1. AgAl$_3$In$_2$Se$_8$ in P$\bar{4}$: DFT-r2SCAN V/N 26.6 A^3/atom